amorphous InGaZnO4 (cooled at 270 K/ps), metal atom (of those within 4 Å) whose 1s level changes most at an O vacancy (charge +2); HSE06 ΔSCF on r2SCAN geometries (remark: not checked against measurements; a learned potential made the glass; without the cell's charged background, about 0.2 eV higher per unit of positive charge; most sites include a lasting rearrangement of the glass); core-level Zn 2p binding-energy shift (relative to its element's mean in the defect-free film, mean over the 5 sites where it's bonded to 3 O): 0.61 eV; core-level Zn 2p binding-energy shift (relative to its element's mean in the defect-free film, mean over the 6 sites where it's bonded to 4 O): 0.43 eV
the gas-phase dissociative ionization e⁻ + InMe(dmp) → In(dmp) + CH3⁺ + 2 e⁻, dmp: 3-dimethylaminopropyl; B2GP-PLYP-D3(BJ)//ωB97X-D3(BJ) (remark: not checked against measurements); thermochemical threshold energy at 0 K: 10.93 eV
first transition state in the aqueous cleavage of the B-N bond of B(OH)2-NHB(NH2)2 (a cluster model of boron nitride) by HF with H3O⁺, 3 further explicit waters, etchant at 1 mol/L, its parts already together, associative path; at this point: B-F forms and H transfer; B3LYP-D4/C-PCM; B-N distance (bond to the leaving group): 1.471 Å; magnitude of the imaginary frequency: 258 cm-1; B-F distance (forming bond): 1.860 Å; angle between the forming bond and the bond to the leaving group: 104 degrees
the reaction CH2CH* → C2H2* + H* on W(110); harmonic transition-state theory on RPBE//rev-vdW-DF2; log10 of the forward rate constant in s⁻¹ (200 °C): 12.1; log10 of the forward rate constant in s⁻¹ (300 °C): 12.2; log10 of the forward rate constant in s⁻¹ (400 °C): 12.3; log10 of the backward rate constant in s⁻¹ (300 °C, per site at unit coverages): 0.2
a-SiO2 with an OH site density of 4.1 sites/nm², H2O adsorbed on a full inhibitor layer of 1,2,4-triazole (bound by triazole + OH* → C2H2N3* + H2O; 3.4 per nm²), surface cell area 1.45 nm²; transition-state theory on r2SCAN+rVV10 (remark: this method missed its lab check on layers' densities and losses; one patch of a glass that a learned potential made; the slab has a lower form); Arrhenius activation energy of molecular desorption (250 °C): 0.60 eV; log10 of the prefactor of molecular desorption in s⁻¹ (250 °C): 17.1; log10 of the rate constant of molecular desorption in s⁻¹ (150 °C): 10.0; log10 of the rate constant of molecular desorption in s⁻¹ (250 °C): 11.4; log10 of the rate constant of molecular desorption in s⁻¹ (350 °C): 12.3; log10 of the rate constant of molecular desorption in s⁻¹ (450 °C): 12.9
sapphire (Al2O3), Y on the Al site, zero net charge; HSE06 (partly with r2SCAN force constants) + T-matrix (remark: not checked against measurements); resonant phonon-scattering frequency: 3.8 THz
gas-phase dissociative electron attachment e⁻ + NiCpH → NiCp⁻ + H; B2GP-PLYP-D3(BJ)//ωB97X-D3(BJ) (remark: not checked against measurements; a ground state's spin is unsure); thermochemical threshold energy at 0 K: 1.48 eV
gaseous LaCl3(AsH3), name: (arsine)trichlorolanthanum; binary-encounter-Bethe (BEB) theory on Hartree-Fock orbitals with an ωB97M-V threshold (remark: not checked against measurements; Hartree-Fock's electronic state may differ from DFT's); total electron-impact ionization cross section at 12 eV: 0.239 Å²; total electron-impact ionization cross section at 15 eV: 3.06 Å²; total electron-impact ionization cross section at 20 eV: 8.03 Å²; total electron-impact ionization cross section at 30 eV: 13.9 Å²; total electron-impact ionization cross section at 50 eV: 18.4 Å²; total electron-impact ionization cross section at 70 eV: 19.1 Å²
gas-phase reaction BiH2(NiPr2) → BiH2 + NiPr2; ωB97M-V//PBE0-D3(BJ) (remark: not checked against measurements); bond dissociation enthalpy at 298 K: 151.7 kJ/mol; Gibbs energy of reaction at 298 K and 1 bar: 99 kJ/mol; Gibbs energy of reaction at 500 K and 1 bar: 63 kJ/mol; Gibbs energy of reaction at 700 K and 1 bar: 28 kJ/mol
F at the W(110)/TiN(111) coincidence interface with N-terminated TiN, 0.99 nm² of interface per solute atom, surface cell ratio 14:13, relative rotation 0.8°, residual TiN strain 0.8% / -2.2%; RPBE (remark: the same calculation in r2SCAN missed its lab check; an idealized interface, with no sites tried inside the TiN); Rice-Wang change in the work of separation per solute atom (negative if embrittling) (solute on the W fracture surface): -3.15 eV
gas-phase dissociative electron attachment e⁻ + SnH2(PMe3) → SnH(PMe3)⁻ + H; PBE0-D3(BJ)//ωB97X-D3(BJ) (remark: not checked against measurements; a ground state's spin is unsure); thermochemical threshold energy at 0 K: 2.20 eV
initially clean bixbyite Y2O3(111) after adsorption of 3.1 HF/nm², removal of one surface atom as YF3(g), 1.94 nm² supercell; r2SCAN+rVV10 (remark: not checked against measurements; an upper bound); removal energy (at the easiest site found, with any ligands taken from the surface): 7.41 eV
GaN (space group P6_3mc) doped with 9.2×10²⁰ cm⁻³ of S replacing 2.08% of the N atoms, periodic dopants in the neutral charge state, lattice vectors of the r2SCAN-relaxed undoped host, spin-orbit effects omitted; r²SCAN (remark: the same calculation in HSE06 missed its lab check); rise of the absorption edge (undoped host with as many electrons in rigid bands): 1.330 eV; optical effective mass (undoped host with as many electrons in rigid bands): 0.420 m_e; unscreened plasma energy (undoped host with as many electrons in rigid bands): 1.73 eV
reaction Rh(CO)(NH3)(g) + e⁻ → Rh(NH3)⁺(g) + CO(g) + 2e⁻; ωB97M-V//ωB97X-D3(BJ) (remark: not checked against measurements; unsure, as CCSD(T) disagrees); thermochemical threshold energy at 0 K: 8.36 eV
dissociative electron attachment to gas-phase YCl2(NCO) yielding YCl(NCO)⁻ + Cl; CCSD(T)//ωB97X-D3(BJ) (remark: not checked against measurements); thermochemical threshold energy at 0 K: 3.58 eV
h-BN-like GaN with 4.17% Sb substitution on the cation sublattice, layers constrained to be planar, σ = 0, single SQS configuration, Ga46Sb2N48; r2SCAN+rVV10; mean Bader charge of Ga: 1.69 e; mean Bader charge of Sb: 1.62 e; mean Bader charge of N: -1.69 e
L12 ScIr3 [Pm-3m]; r²SCAN (remark: not checked against measurements); Fermi surface area summed over both spins: 48.7 Å⁻²; mean Fermi velocity: 5.35 ×10⁵ m/s; density of states at the Fermi level: 1.15 states/(eV atom)
Mo(110) with adsorbed Mo(CO)2(NO); rev-vdW-DF2 (remark: this method missed its lab check; some starts fell apart, so it may be short-lived); formation energy (against Mo(s), CH4(g), H2O(g), NH3(g) and H2(g)): 2.33 eV
Ruddlesden-Popper phase Ca2ZrO4, Pbca, epitaxial (001) film, biaxial strain 0%; PBEsol (remark: not checked against measurements); lowest zone-center optical phonon (28-atom cell, no LO-TO splitting): 81 cm-1; highest zone-center optical phonon (28-atom cell, no LO-TO splitting): 726 cm-1
amorphous indium gallium zinc oxide with an atomic ratio of In:Ga:Zn = 2:1:1, O atom (of a hydroxyl; neighbours In at 2.22 Å (which has 5 O), In at 2.30 Å (6 O), In at 2.45 Å (6 O); H at 0.986 Å; 0.99 Å from the defect) at interstitial H (charge +1; as a hydroxyl; nearest metals In at 2.6 Å, Ga at 2.6 Å, In at 2.6 Å, Ga at 2.6 Å and In at 2.9 Å), 1 eV smearing, energy calibration from the experimental ZnO peak position; r2SCAN with half a core hole (remark: such values missed their lab check; a learned potential made the glass; includes a lasting rearrangement of the glass); onset of the O K-edge absorption (where the cross-section reaches 0.25 Mb): 533.10 eV; centroid of the O K-edge absorption (over 528 to 548 eV): 539.51 eV; peak energy of the O K-edge absorption (1st of 2 peaks): 534.9 eV; peak energy of the O K-edge absorption (2nd of 2 peaks): 539.6 eV
scission of surface-bound CH2C(C)CH into surface-bound CH2CC and CH on Ru(0001); harmonic transition-state theory on rev-vdW-DF2 (remark: this method missed its lab check on barriers); log10 of the forward rate constant in s⁻¹ (200 °C): 5.6; log10 of the forward rate constant in s⁻¹ (300 °C): 7.0; log10 of the forward rate constant in s⁻¹ (400 °C): 8.0; log10 of the backward rate constant in s⁻¹ (300 °C, per site at unit coverages): 1.3
a Si dangling bond (backed by two N and one O) near the interface of Si2N2O on Si(001), 3.5 Å into the amorphous Si2N2O from interface 1, total charge 0, reaction: Si• + HCl → Si-Cl + H; HSE06 (remark: one path at one site in one model; an end point may not be fully relaxed; more than one step, with one saddle converged; the path dips below its start; not checked against measurements); forward barrier: 0.31 eV
4H-SiC, O interstitial defect, 4H phase, q = 0, C lattice site with 4 C–Si distances of 1.88–1.90 Å; r²SCAN; Bader charge of Si (one atom 5.0 Å from the defect's centre): 2.74 e
a Se vacancy near the interface of amorphous HfO2 on monolayer WSe2, 1.6 Å into the monolayer WSe2 from interface 1, at a site bonded to 3 W; r2SCAN+rVV10 (remark: one site in one model; the same calculation in HSE06 missed its lab check); effective correlation energy U (charge -1): 0.48 eV; effective correlation energy U (charge -2): 0.60 eV
elementary step MoNCl3* + H* → MoNCl2* + HCl* on β-Mo2N(001) with mixed Mo/N termination; optB88-vdW//rev-vdW-DF2 (remark: the same calculation in rev-vdW-DF2 missed its lab check; the program warned about an electronic state; only an estimate, as no saddle converged); activation barrier from the separately adsorbed reactants: 2.20 eV
HfO2 [No. 29], Hf vacancy, spin magnetic moments of 0 and 1 μB in charge states 0 and -1, respectively; HSE06 (remark: the same atoms are lower as another defect); transition level above valence band (0/-1): 1.61 eV; transition level below conduction band (0/-1): 4.48 eV
the aqueous cleavage of the Si-O bond of Si(OH)3-OSi(OH)F2 (a cluster model of SiO2) by water (helped by H3PO4), 3 further explicit waters, etchant at 1 mol/L, associative path; LC-ωPBE-D3(BJ)/SMD//B3LYP-D4 (remark: this method missed its lab check); Gibbs energy barrier at 25 °C (largest rise from the reactants or any minimum reached first): 75.3 kJ/mol; log10 of the Eyring rate per bond in s⁻¹ (25 °C, 1 mol/L of etchant): -0.4
HfTe3 [No. 11], DFT-r2SCAN optimised structure, b_0 < a_0 < c_0; HSE06 (remark: without dispersion, so weakly bound layers or chains may lie too far apart); mean Fermi velocity: 5.79 ×10⁵ m/s
an isolated pair of neutral F and S atoms, lowest electronic state found, head-on collision, by centre-of-mass energy; scalar-relativistic CCSD(T) (remark: not checked against measurements); distance of closest approach (at 1 eV): 1.231 Å; distance of closest approach (at 3 eV): 1.183 Å; distance of closest approach (at 10 eV): 1.078 Å; distance of closest approach (at 30 eV): 0.934 Å; distance of closest approach (at 100 eV): 0.746 Å; distance of closest approach (at 300 eV): 0.555 Å
clean Si(001)-2x1 surface whose first and second atomic layers are Ge, reaction GeH4(g) → GeH3* + H* (dissociative adsorption) at the two atoms of one dimer (bare Ge and bare Ge), 2.36 nm² supercell; transition-state theory on r2SCAN+rVV10 (remark: this method missed its lab check on barriers); log10 of the rate of crossing the barrier in s⁻¹ (from the gas at 1 Torr, per free site, 400 °C): 0.6; log10 of the rate of crossing the barrier in s⁻¹ (from the gas at 1 Torr, per free site, 600 °C): 1.2; log10 of the rate of crossing the barrier in s⁻¹ (from the gas at 1 Torr, per free site, 800 °C): 1.7; log10 of the rate of crossing the barrier in s⁻¹ (from the gas at 1 Torr, per free site, 1000 °C): 2.0; log10 of the rate constant of crossing the barrier in s⁻¹ (from the adsorbed state, 400 °C): 7.3; log10 of the rate constant of crossing the barrier in s⁻¹ (from the adsorbed state, 600 °C): 8.5
normal Hf-O bond near the interface of a-HfO2 on a-In2O3, 1.5 Å into the amorphous HfO2 from interface 2, total charge 0, reaction: among the atoms of Hf-O + H2, a step that breaks In-O, In-O, In-O, In-O, In-O, O-Hf and H-H and forms In-O, In-O, In-O, In-O, In-O, In-O, In-O, O-H and O-H; r2SCAN+rVV10 (remark: one path at one site in one model; an end point may not be fully relaxed; may include a change elsewhere in the stack; not checked against measurements); energy of the initial state relative to the neutral site alone and H2 in the gas: 0.48 eV
(001)-oriented ferroelectric KNbO3 film (P4mm) sandwiched between short-circuited TiC(001) electrodes, 16 cation planes thick, ending in NbO2 below and KO above, rock-salt TiC strained to fit the film, abrupt single-domain model, polarized toward the top interface; r2SCAN+rVV10 (remark: the same calculation in HSE06 missed its lab check; the electrode is strained by up to 8.1%; sensitive to the k-mesh; carriers spilled into the film in r2SCAN+rVV10, so barriers and fields reflect a pinned band edge, not the interface); electron barrier (interface that the polarization points away from): 0.09 eV; electron barrier (interface that the polarization points toward): -0.52 eV; hole barrier (interface that the polarization points away from): 1.88 eV; hole barrier (interface that the polarization points toward): 2.50 eV